{"formula": "Sr2ZnHgO4", "sg": "P2/m", "xc": "MACE-MPA-0+D3(BJ) (machine-learned potential)", "SrZnO2–SrHgO2 mixing energy (R-3m endmembers as reference) [meV atom⁻¹]": 0.220}
{"formula": "HgO8Sr4Zn3", "sg": "No. 166", "xc": "DFT-HSE06", "SrZnO2–SrHgO2 mixing energy (R-3m endmembers as reference) [meV atom⁻¹]": 6.332}